Within r2SCAN meta-GGA, CaFePdGe$_2$ in I$\bar{4}$m2, #119 is found to have a largest local spin moment inside an integration sphere of 2.85 Bohr magnetons.
MgRuTeO$_6$ in P4$_2$nm, #102 was studied in r2SCAN meta-GGA, where its largest local spin moment inside an integration sphere equals 1.14 Bohr magnetons and its energy by which the best altermagnetic configuration is favored over the best non-altermagnetic one equals -6.0 meV per magnetic atom.
Within r2SCAN meta-GGA, Mn$_3$Co in Immm, #71 is found to have a largest local spin moment inside an integration sphere of 3.49 Bohr magnetons.
LaCuF6 in R-3m was studied in r2SCAN meta-GGA, where its largest local spin moment inside an integration sphere equals 1.21 Bohr magnetons.